Computed values

1. MgHf₂Pt₄Zn (R3̄m), +1.2% axial strain in the [0001] direction: r²SCAN+SOC volume 17 A^3/atom
2. ZnPb₂SnS₄ (C2/m): PET-OMat-S (machine-learned potential) (remark: doubtful: it relaxed to a cell whose proportions differ from the given one's by over 8%) volume 26 A^3/atom
3. Al₂SeSCl₂ (Pm), -1.2% axial strain in the [010] direction: HSE06+D3 volume 25 A^3/atom
4. Rh₈Ge (I4/mmm), +3% equibiaxial strain in (110): PBEsol volume 14 A^3/atom
5. Ti₆CuTeSe (P6̄): r²SCAN+SOC volume 17 A^3/atom
6. In₃Al₂As₂Sb₃ (R3m): MACE-MPA-0 (machine-learned potential) volume 31 A^3/atom
7. Fe₉Al₂Ga (P3̄m1): HSE06 volume 13 A^3/atom
8. CsSbTe₂ (R3m): PET-MAD-S 1.6 (machine-learned potential) volume 40 A^3/atom